DFT results

crystal, space group, system, theory, remark, result
rutile WO2, -, -, DFT-r2SCAN, -, density of states within about 0.2 eV of the Fermi level 0.233 states/eV per atom
PdAgLi2, No. 225, -, DFT-r2SCAN, -, density of states within about 0.2 eV of the Fermi level 0.228 states/eV per atom
D022 Ni3Ta, No. 139, -, WC, -, density of states within about 0.2 eV of the Fermi level 0.371 states/eV per atom; mean Fermi velocity 4.418 10⁵ m/s
AuSbO2, No. 166, pressurized to 10 GPa, PBE+D3(BJ), doubtful, density of states within about 0.2 eV of the Fermi level 0.068 states/eV per atom
CsCl-type RuSc, -, "+1.5% biaxial strain in (001), no Poisson relaxation", PW91, -, density of states within about 0.2 eV of the Fermi level 0.980 states/eV per atom; mean Fermi velocity 4.890 10⁵ m/s
Y2TlP3, P-6m2, -, WC, -, density of states within about 0.2 eV of the Fermi level 0.282 states/eV per atom
HfFe2SrO6, No. 123, -, DFT (LDA), -, density of states within about 0.2 eV of the Fermi level 0.556 states/eV per atom; spin polarisation near the Fermi level -59.62 %; largest spin moment on one atom 1.351 μB
B2 RhTi, -, -, DFT-PBE, -, density of states within about 0.2 eV of the Fermi level 1.435 states/eV per atom; mean Fermi velocity 3.387 10⁵ m/s
ordered Ta1.5Nb1.5Ge, No. 155, -, DFT-PBEsol, -, density of states within about 0.2 eV of the Fermi level 1.213 states/eV per atom
MoTiB2, I41md, on the lattice of MoMnB2, DFT-PBE, -, density of states within about 0.2 eV of the Fermi level 0.211 states/eV per atom
Nb2Ta2HfC5, No. 8, "+1.6% biaxial strain in (001), no Poisson relaxation", DFT-PBEsol, -, "density of states within about 0.2 eV of the Fermi level 0.325 states/eV per atom; mean in-plane stress, positive in tension 11.64 GPa"
In2CuCoLi4, No. 160, (11-20) in-plane biaxial strain of -0.75%, DFT-PBEsol, -, "density of states within about 0.2 eV of the Fermi level 0.527 states/eV per atom; spin polarisation near the Fermi level -14.58 %; largest spin moment on one atom 0.275 μB; energy relative to the unstrained cell 0.675 meV/atom; mean in-plane stress, positive in tension -0.990 GPa"